DFT results

At the DFT-PBEsol level, TiTaCo5Pt in Pmm2 (remark: without LO-TO splitting) shows a top zone-centre optical mode of 286 cm⁻¹. According to DFT-PBEsol, Ba2Ru3O8 in C2/m, monoclinic (-3.6% biaxial strain in the (001) plane) has a density of states within about 0.4 eV of the Fermi energy of 0.625 states/eV per atom, a strain energy Es of 11.24 meV atom⁻¹ and an average in-plane stress (σxx + σyy)/2 (tensile > 0) of -2.857 GPa. According to PET-OMAD-S (machine-learned potential), TaCu3 in Fm-3m has a polycrystalline shear modulus in the Voigt-Reuss-Hill approximation of 35.21 GPa, a VRH-averaged elastic modulus E of 99.02 GPa, a c11 of 183.8 GPa, a c12 of 172.0 GPa, a c44 of 91.06 GPa and a Poisson's ratio (Hill) of 0.406. At the r2SCAN+rVV10 level, GeO in Cmce shows a computed energy gap of 2.10 eV. At the DFT-PBEsol level, CrCo2 in Cm, monoclinic (at 4 GPa) shows an a-axis length of 8.930 Å, a b lattice parameter of 2.435 Å, a c lattice constant of 5.772 Å, a theoretical density of 9.276 g/cm3, a ⟨dNN⟩ of 2.407 Å and a minimum first-shell distance around Cr of 2.400 Å. At the WC level, Si2CN4 in Aea2 (-4.5% biaxial strain in the (010) plane) (remark: doubtful) shows an orientationally averaged effective hole mass (harmonic average) of 1.984 m0. According to SevenNet-0 (machine-learned potential), Au6InSb in I4/mmm, tetragonal (remark: without LO-TO splitting) has a top zone-centre optical mode of 143 cm⁻¹. According to MACE-MPA-0 (machine-learned potential), ordered HfZr0.25Ti0.75O in Cm, monoclinic has an atomic volume of 14.4 Å^3/atom.